DFT results

Task: estimate the DFT (LDA) result for the (11-20) surface plane of ZnInAsSe (No. 160) (slab thickness = 4.2 Å) (remark: doubtful: it includes the strain energy of another functional's geometry).
Answer: E_surf 0.52 J/m2

Task: estimate the DFT-r2SCAN result for the (010) surface plane of Co₂Ni₃As₂ (No. 72) (slab thickness = 11.0 Å).
Answer: E_surf 1.57 J/m2

Task: estimate the DFT-r2SCAN result for the (100) surface plane of CaCuAl (No. 139) (slab thickness = 8.6 Å) (remark: doubtful: it includes the strain energy of another functional's geometry).
Answer: E_surf 1.00 J/m2

Q: What does BEEF-vdW give for the (110) surface plane of ordered Cd₀.₅Zn₀.₅O (No. 36) (slab thickness = 9.1 Å) (remark: doubtful: it includes the strain energy of another functional's geometry)?
A: The E_surf is 0.77 J/m2.

Q: What does r2SCAN+SOC give for the (100) surface plane of CaIrSn₃ (No. 107) (slab thickness = 9.5 Å)?
A: The E_surf is 0.65 J/m2.

Q: What does DFT-PBEsol give for the (110) surface of Ti4WCo3 (P4/mmm) (4.3 Å film)?
A: The E_surf is 2.24 J/m2.

Q: What does DFT (LDA) give for the (110) surface of TaNbW2 (P4/mmm) (11.3 Å film) (remark: doubtful: it includes the strain energy of another functional's geometry)?
A: The E_surf is 3.17 J/m2.

Q: What does DFT-HSE06 give for the (10-10) surface plane of SrPt₂Ge (No. 194) (slab thickness = 7.5 Å) (remark: doubtful: it includes the strain energy of another functional's geometry)?
A: The E_surf is 1.25 J/m2.

Task: estimate the DFT-r2SCAN result for the (10-11) surface plane of Yb₅Si₃ (No. 193) (slab thickness = 11.9 Å) (remark: doubtful).
Answer: E_surf 1.01 J/m2

Q: What does SevenNet-0 (machine-learned potential) give for the (010) surface plane of Ca₃Pt₄Si₂ (No. 12) (slab thickness = 4.2 Å)?
A: The E_surf is 0.92 J/m2.

Q: What does PET-OMAD-S (machine-learned potential) give for the (10-11) surface plane of 2H-Ag (slab thickness = 10.9 Å)?
A: The E_surf is 1.08 J/m2.
Measurements on Ag (Fm-3m) find a mean surface energy of 1.1 J/m² (solid-vapour, at the melting point).

Q: What does r2SCAN+rVV10 give for the (100) surface of Fr2AgAuCl6 (I4/mmm) (10.9 Å film) (remark: doubtful: it includes the strain energy of another functional's geometry)?
A: The E_surf is 0.23 J/m2.